DFT results

SrMgCu$_{2}$Ga$_{2}$(11-20) slab (P-3m1), d$_{slab}$ = 6.4 Å | optB88-vdW | computed band gap 0.0 eV
Y$_{2}$Pt$_{2}$Ga$_{3}$ (P-1) | r2SCAN | computed band gap 0.0 eV